Simulation summary

r2SCANh gives CMgN2 (#166) (remark: without LO-TO splitting) a maximum zone-center phonon frequency (no LO-TO splitting) of 2159 cm^-1.

r2SCAN+rVV10 gives the (111) surface of NbV2 (Fd-3m) a surface energy σ of 3.01 J/m².

r2SCAN predicts that In2P2Sr (#194) has a modulus of elasticity in shear of 38 GPa and a Young's modulus of 93 GPa.

PBEsol gives BaBe4As3 (P4/mmm) a volume per atom of 16.8 Å^3/atom.

Boltzmann equation in r2SCAN+U predicts that AlCoO3 (#148) (temperature: 300, grain: 20) has a r2SCAN+U BTE lattice thermal conductivity κ_lat at 300 K, averaged over x, y and z of 44.19 W m⁻¹ K⁻¹, a r2SCAN+U BTE phonon thermal conductivity κ_ph in the direction of poorest heat conduction at 300 K of 43.03 W m⁻¹ K⁻¹, a ratio of maximum to minimum directional lattice thermal conductivity at 300 K from the Boltzmann transport equation with r2SCAN+U of 1.04, a mean relative phonon linewidth at 300 K (BTE, r2SCAN+U) of 0.50 %, a relative contribution of phonon coherences to the lattice thermal conductivity at 300 K (BTE, r2SCAN+U) of 1.00 % and an average lattice thermal conductivity at 300 K for a grain size of 20 nm (r2SCAN+U) of 11.8 W m⁻¹ K⁻¹.

r2SCAN gives CaCuFS (#129) a ρ_calc of 4.29 g/cc, a formation energy with respect to competing phases of 3 meV/atom and a cohesive energy (E_coh) of 4.73 eV per atom.

HSE06 gives MnPo (#194) a calculated bandgap of 1.06 eV.

r2SCAN predicts that ScSe3Y (#62) has a volume per atom of 24.3 Å^3/atom.

r2SCAN predicts that Nb3O6Sc (#182) has an α_V/3 at 300 K (r2SCAN, full QHA) of 6.0 ppm/K, an absolute ratio of negative- to positive-Grüneisen mode contributions to thermal expansion at 300 K, calculated with r²SCAN of 0.00 % and a r2SCAN lattice thermal conductivity to linear CTE ratio κ_L/α at 300 K of 4.41 MW/m.

HSE06 predicts that GeInNaO4 (#62) has a calculated bandgap of 4.06 eV.

r2SCAN gives zircon-type GeO4Th a modulus of elasticity in shear of 56 GPa and a Young's modulus of 152 GPa.

r2SCAN predicts that B4BaHf2O12Pb (#167) has a net spin moment of 0.00 μB per atom.